The Mn<sub>Ga</sub>–O<sub>N</sub> center in alpha-GaN (charge 0, spin 5/2, about Cs symmetry, nucleus: Ga with 4 N at 1.90 to 1.96 Å, 3.2 Å from the atom with the most spin) was studied in HSE06 (remark: the isotropic part lacks core polarization), where its principal ⁶⁹Ga hyperfine value (smallest in size) equals 7.28 MHz, its principal ⁶⁹Ga hyperfine value (middle in size) equals 7.99 MHz and its principal ⁶⁹Ga hyperfine value (largest in size) equals 9.68 MHz. The Li<sub>Ga</sub>–V<sub>O</sub> center in monoclinic Ga<sub>2</sub>O<sub>3</sub> (charge +1, spin 1/2, on the Ga site with 4 O at a mean 1.84 Å and the O site with 3 Ga at a mean 1.91 Å, about C1 symmetry, nucleus: Ga with 4 O at 1.83 to 1.89 Å, 1.89 Å from the atom with the most spin) was studied in HSE06 (remark: the isotropic part lacks core polarization), where its principal ⁶⁹Ga hyperfine value (smallest in size) equals -73.4 MHz, its principal ⁶⁹Ga hyperfine value (middle in size) equals -76.2 MHz and its principal ⁶⁹Ga hyperfine value (largest in size) equals -78.7 MHz. Sn<sub>P</sub> in zinc blende GaP (F-43m) (charge 0, spin 1/2, about C1 symmetry, nucleus: Ga with 3 P at 2.35 to 2.36 Å and 1 Sn at 2.52 Å, 2.52 Å from the atom with the most spin) was studied in HSE06 (remark: the isotropic part lacks core polarization), where its principal ⁶⁹Ga hyperfine value (smallest in size) equals -44.3 MHz, its principal ⁶⁹Ga hyperfine value (middle in size) equals -44.5 MHz and its principal ⁶⁹Ga hyperfine value (largest in size) equals -45.9 MHz. The As<sub>Ga</sub>–V<sub>Ga</sub> center in cubic GaAs (charge -2, spin 1/2, about Cs symmetry, nucleus: Ga with 4 As at 2.45 to 2.46 Å, 6.11 Å from the atom with the most spin, mean of 2 alike) was studied in HSE06 (remark: the isotropic part lacks core polarization), where its principal ⁶⁹Ga hyperfine value (smallest in size) equals 52.7 MHz, its principal ⁶⁹Ga hyperfine value (middle in size) equals 53.0 MHz and its principal ⁶⁹Ga hyperfine value (largest in size) equals 57.7 MHz.